Task: estimate the r²SCAN result for hafnium sulfide (HfS2) (space group Pbcn, No. 60).
Answer: density 6.107 g/cm³, mean distance to the nearest neighbour 2.507 Å, lattice constant a 5.743 Å, lattice constant b 7.224 Å, lattice constant c 6.360 Å and mean distance from Hf to its 6 nearest neighbours 2.540 Å
As measured, HfS2 (hexagonal, P-3m1) has a density of 6.03 g/cm³ (theoretical density).

Task: estimate the r²SCAN result for Sr2Cu2CdO2Se2 (space group I4/mmm, No. 139).
Answer: density 6.137 g/cm³, mean distance to the nearest neighbour 2.432 Å, lattice constant a 4.272 Å, lattice constant c 17.93 Å and mean distance from the Cd site to its 4 nearest neighbours 2.136 Å

Q: What does r²SCAN give for strontium lanthanum iron oxide (SrLaFe2O6) (space group Fm-3m, No. 225)?
A: The density is 6.276 g/cm³, the mean distance to the nearest neighbour is 2.089 Å, the lattice constant a is 7.717 Å, the mean distance from Sr to its 12 nearest neighbours is 2.728 Å and the mean distance from La to its 12 nearest neighbours is 2.728 Å.

Q: What does PBEsol give for ordered HgTe0.75S0.25 (space group P-43m, No. 215)?
A: The density is 7.847 g/cm³, the mean distance to the nearest neighbour is 2.680 Å, the lattice constant a is 6.363 Å, the mean distance from Te to its 4 nearest neighbours is 2.810 Å and the mean distance from S to its 4 nearest neighbours is 2.602 Å.

Task: estimate the r²SCAN result for Mn2CoGe (space group F-43m) (-2% biaxial strain in the (001) plane) (remark: doubtful: the run may have ended in a false, metastable or unconverged electronic or spin state).
Answer: density 7.622 g/cm³, mean distance to the nearest neighbour 2.577 Å and strain normal to the (001) plane 3.954 %

Q: What does r²SCAN give for intermetallic Au3Zn (space group Cmmm, No. 65)?
A: The density is 16.20 g/cm³, the mean distance to the nearest neighbour is 2.823 Å, the lattice constant a is 5.645 Å, the lattice constant b is 7.570 Å, the lattice constant c is 3.148 Å and the mean distance from the Zn site to its 12 nearest neighbours is 2.887 Å.

Q: What does r²SCAN give for lithium bismuth antimonide (Li6BiSb) (space group P4/mmm, No. 123)?
A: The density is 4.290 g/cm³, the mean distance to the nearest neighbour is 2.853 Å, the mean distance from Sb to its 8 nearest neighbours is 2.846 Å and the mean distance from Bi to its 8 nearest neighbours is 2.875 Å.

Task: estimate the r²SCAN result for MgCdSeS (space group Cc, No. 9).
Answer: density 4.007 g/cm³, mean distance to the nearest neighbour 2.507 Å, lattice constant a 8.343 Å, lattice constant b 8.342 Å, lattice constant c 7.213 Å and β of the conventional cell 125.1 °

Task: estimate the r²SCAN result for scandium aluminum oxide (ScAlO3) (space group R3c, No. 161).
Answer: density 4.076 g/cm³, mean distance to the nearest neighbour 1.912 Å, lattice constant a 5.076 Å, lattice constant c 13.14 Å and mean distance from Sc to its 6 nearest neighbours 2.135 Å
In the lab, ScAlO3 (perovskite, Pnma) shows a density of 4.28 g/cm³.

Task: estimate the PBEsol result for intermetallic TiAg (space group P-6m2, No. 187) (3/3 SL).
Answer: density 7.760 g/cm³, mean distance to the nearest neighbour 2.837 Å, lattice constant a 2.878 Å, lattice constant c 13.94 Å, mean distance from Ti to its 12 nearest neighbours 2.851 Å and mean distance from Ag to its 12 nearest neighbours 2.883 Å

Q: What does HSE06 give for Al2Si2SO5 (space group Cm, No. 8)?
A: The density is 3.144 g/cm³, the mean distance to the nearest neighbour is 1.753 Å, the lattice constant a is 4.919 Å, the lattice constant b is 8.355 Å, the lattice constant c is 5.747 Å and the β of the conventional cell is 96.48 °.

Q: What does r²SCAN give for intermetallic TiMo2V (space group F-43m, No. 216)?
A: The density is 7.997 g/cm³, the mean distance to the nearest neighbour is 2.696 Å, the lattice constant a is 6.227 Å and the mean distance from the Mo site to its 8 nearest neighbours is 2.696 Å.

Task: estimate the r²SCAN result for Ba2SnGeO6 (space group P21, No. 4).
Answer: density 5.253 g/cm³, mean distance to the nearest neighbour 1.995 Å, lattice constant a 4.308 Å, lattice constant b 13.62 Å, lattice constant c 6.058 Å and β of the conventional cell 90.34 °

Task: estimate the r²SCAN result for HfTi2Ag2NiAl3 (space group Amm2, No. 38).
Answer: density 7.152 g/cm³, mean distance to the nearest neighbour 2.586 Å, lattice constant a 3.206 Å, lattice constant b 12.62 Å, lattice constant c 7.223 Å and mean distance from the Ag site to its 9 nearest neighbours 2.776 Å

Task: estimate the r²SCAN result for intermetallic ScIrGa (space group P-6m2, No. 187).
Answer: density 10.17 g/cm³, mean distance to the nearest neighbour 2.648 Å, lattice constant a 4.334 Å, lattice constant c 3.079 Å and mean distance from the Ir site to its 3 nearest neighbours 2.503 Å

Q: What does HSE06 give for barium iron hydride (Ba2FeH6) (space group Fm-3m, No. 225)?
A: The density is 4.670 g/cm³, the mean distance to the nearest neighbour is 1.899 Å, the lattice constant a is 7.823 Å and the mean distance from the Fe site to its 6 nearest neighbours is 1.646 Å.

Q: What does r²SCAN give for Na3AlAsP (space group C2/m, No. 12)?
A: The density is 2.409 g/cm³, the mean distance to the nearest neighbour is 2.664 Å, the lattice constant a is 15.00 Å, the lattice constant b is 6.089 Å, the lattice constant c is 6.822 Å and the β of the conventional cell is 116.7 °.

Task: estimate the HSE06 result for silver barium rhenium oxide (AgBa2ReO6) (space group Fm-3m, No. 225).
Answer: density 7.303 g/cm³, mean distance to the nearest neighbour 2.145 Å, lattice constant a 8.456 Å and mean distance from the Ag site to its 6 nearest neighbours 2.357 Å

Q: What does r²SCAN give for intermetallic CuInSn (space group Ima2, No. 46)?
A: The density is 8.207 g/cm³, the mean distance to the nearest neighbour is 2.788 Å, the lattice constant a is 5.414 Å, the lattice constant b is 6.635 Å, the lattice constant c is 6.693 Å and the mean distance from the Cu site to its 10 nearest neighbours is 2.811 Å.

Task: estimate the r²SCAN result for ZrSiC2 (space group Cm, No. 8).
Answer: density 4.795 g/cm³, mean distance to the nearest neighbour 1.926 Å, lattice constant a 11.29 Å, lattice constant b 3.257 Å, lattice constant c 5.506 Å and β of the conventional cell 101.4 °

Q: What does r²SCAN give for intermetallic AgAuIn2Bi2 (space group F222, No. 22)?
A: The density is 10.56 g/cm³, the mean distance to the nearest neighbour is 3.000 Å, the lattice constant a is 5.681 Å, the lattice constant b is 9.948 Å, the lattice constant c is 10.60 Å and the mean distance from the Au site to its 10 nearest neighbours is 3.032 Å.

Task: estimate the r2SCAN+D3(BJ) result for hafnium niobium telluride (HfNb2Te6) (space group P-31m, No. 162).
Answer: density 7.488 g/cm³, mean distance to the nearest neighbour 2.816 Å, lattice constant a 6.518 Å, lattice constant c 6.810 Å, mean distance from Hf to its 6 nearest neighbours 2.842 Å and mean distance from Nb to its 6 nearest neighbours 2.813 Å

Task: estimate the r²SCAN result for zirconium zinc germanide (Zr2ZnGe) (space group P4/mmm, No. 123).
Answer: density 7.177 g/cm³, mean distance to the nearest neighbour 2.927 Å, lattice constant a 3.058 Å, lattice constant c 7.931 Å and mean distance from the Ge site to its 12 nearest neighbours 2.966 Å

Task: estimate the r²SCAN result for Ta3S (space group Pm-3n).
Answer: density 14.56 g/cm³, mean distance to the nearest neighbour 2.615 Å, lattice constant a 5.080 Å and mean distance from S to its 12 nearest neighbours 2.840 Å